{"compound": "InRhLu", "space_group": "Pnma", "system": "r2SCAN structure, axes b < a < c", "method": "PBEsol", "mean Fermi velocity [×10⁵ m/s]": 5.09}
{"compound": "tetragonal YC2", "system": "r2SCAN structure", "method": "LAK", "mean Fermi velocity [×10⁵ m/s]": 10.5}
{"compound": "OsHfP", "space_group": "P-62m", "system": "r2SCAN structure", "method": "LAK", "mean Fermi velocity [×10⁵ m/s]": 3.55}
{"compound": "Ni12YB6", "space_group": "R-3m", "system": "r2SCAN structure", "method": "LAK", "mean Fermi velocity [×10⁵ m/s]": 3.07}
{"compound": "Mo5Ge3C", "space_group": "P6_3/mcm", "system": "r2SCAN structure", "method": "HSE06", "mean Fermi velocity [×10⁵ m/s]": 4.42}
{"compound": "NiZr2P", "space_group": "P2_1/m", "system": "r2SCAN structure, axes b < a < c", "method": "r2SCAN", "mean Fermi velocity [×10⁵ m/s]": 3.55}
{"compound": "pyrite-type Bi2Pt", "space_group": "Pa-3", "system": "r2SCAN structure", "method": "LAK", "remark": "without dispersion, so weakly bound layers or chains may lie too far apart", "mean Fermi velocity [×10⁵ m/s]": 6.74}
{"compound": "Ru2LuSi2", "space_group": "I4/mmm", "system": "r2SCAN structure", "method": "PBEsol", "mean Fermi velocity [×10⁵ m/s]": 5.65}
{"compound": "PtAg3", "space_group": "Pm-3m", "system": "r2SCAN structure", "method": "LAK", "mean Fermi velocity [×10⁵ m/s]": 11.5}
{"compound": "NiSrGe", "space_group": "Pnma", "system": "r2SCAN structure, axes b < a < c", "method": "LAK", "mean Fermi velocity [×10⁵ m/s]": 3.21}
{"compound": "CsCl-type RhSc", "system": "r2SCAN structure", "method": "PBEsol", "mean Fermi velocity [×10⁵ m/s]": 6.91}
{"compound": "C49 ZrSi2", "system": "r2SCAN structure, axes c < a < b", "method": "r2SCAN", "mean Fermi velocity [×10⁵ m/s]": 6.85}
{"compound": "GaAu", "space_group": "Pnma", "system": "r2SCAN structure, axes b < a < c", "method": "r2SCAN", "mean Fermi velocity [×10⁵ m/s]": 11.1}
{"compound": "Rh3Ti", "space_group": "Pm-3m", "system": "r2SCAN structure", "method": "HSE06", "mean Fermi velocity [×10⁵ m/s]": 6.82}
{"compound": "RhNb", "space_group": "P2/m", "system": "r2SCAN structure, axes b < a < c", "method": "r2SCAN", "remark": "the lattice has imaginary phonons at 295 K in one or more functionals", "mean Fermi velocity [×10⁵ m/s]": 4.73}
{"compound": "In2RhLi", "space_group": "Fm-3m", "system": "r2SCAN structure", "method": "LAK", "mean Fermi velocity [×10⁵ m/s]": 10.0}
{"compound": "Cu9Mg2La", "space_group": "P6_3/mmc", "system": "r2SCAN structure", "method": "r²SCAN+SOC", "mean Fermi velocity [×10⁵ m/s]": 4.70}
{"compound": "Ru3LuB2", "space_group": "P6/mmm", "system": "r2SCAN structure", "method": "HSE06", "mean Fermi velocity [×10⁵ m/s]": 4.99}
{"compound": "Pd5Pb3", "space_group": "C2/c", "system": "r2SCAN structure, axes c < b < a", "method": "LAK", "mean Fermi velocity [×10⁵ m/s]": 4.47}
{"compound": "In2Rh3S2 shandite", "system": "r2SCAN structure", "method": "PBEsol", "mean Fermi velocity [×10⁵ m/s]": 3.55}
{"compound": "Ta6S", "space_group": "P-1", "system": "r2SCAN structure, axes a < c < b", "method": "PBEsol", "mean Fermi velocity [×10⁵ m/s]": 2.41}
{"compound": "Ni2Zn3Ge", "space_group": "Fd-3m", "system": "r2SCAN structure", "method": "r²SCAN+SOC", "mean Fermi velocity [×10⁵ m/s]": 6.26}
{"compound": "C14 MoBe2", "space_group": "P63/mmc", "system": "r2SCAN structure", "method": "r²SCAN+SOC", "mean Fermi velocity [×10⁵ m/s]": 4.40}
{"compound": "Ir2LaAs2", "space_group": "P4/nmm", "system": "r2SCAN structure", "method": "LAK", "mean Fermi velocity [×10⁵ m/s]": 5.07}
{"compound": "Mo6InS8", "space_group": "R-3", "system": "r2SCAN structure", "method": "r²SCAN+SOC", "mean Fermi velocity [×10⁵ m/s]": 2.21}
{"compound": "PdLi", "space_group": "P-6m2", "system": "r2SCAN structure", "method": "LAK", "mean Fermi velocity [×10⁵ m/s]": 9.90}
{"compound": "Be2Hf", "space_group": "P6/mmm", "system": "r2SCAN structure", "method": "r2SCAN", "remark": "the lattice has imaginary phonons at 295 K in one or more functionals", "mean Fermi velocity [×10⁵ m/s]": 5.68}
{"compound": "Re3P4", "space_group": "C2/m", "system": "r2SCAN structure, axes b < c < a", "method": "LAK", "mean Fermi velocity [×10⁵ m/s]": 4.66}
{"compound": "Au2Ga", "space_group": "Cmc21", "system": "r2SCAN structure, axes a < c < b", "method": "PBEsol", "mean Fermi velocity [×10⁵ m/s]": 8.53}
{"compound": "NiHf5Sb3", "space_group": "P6_3/mcm", "system": "r2SCAN structure", "method": "r2SCAN", "mean Fermi velocity [×10⁵ m/s]": 3.98}
{"compound": "Pd2Sn", "space_group": "Pnma", "system": "r2SCAN structure, axes b < a < c", "method": "HSE06", "mean Fermi velocity [×10⁵ m/s]": 8.52}
{"compound": "Pt2Sr", "space_group": "Fd-3m", "system": "r2SCAN structure", "method": "r²SCAN+SOC", "mean Fermi velocity [×10⁵ m/s]": 4.65}